First-principles data

Compound & Case & Functional & Remark & Average distance from Sn to its nearest neighbors [Å] & Length of the shortest bond to tin [Å] & Longest bond distance from Sn to its first coordination shell [Å] & off-site displacement of the tin atom [Å] & Mean bond distance between the atom to be replaced and its first neighbours in the perfect host crystal [Å] \\
\hline
α-Ga$_{2}$O$_{3}$:Sn (R-3c) with 1.56% of Ga replaced by Sn (6.5 × 10^20 cm^-3) & periodic array of neutral dopants, at the undoped r2SCAN lattice, site symmetry 3 & DFT (r2SCAN) & not checked against measurements & 2.057 & 2.007 & 2.106 & 0.01 & 1.999 \\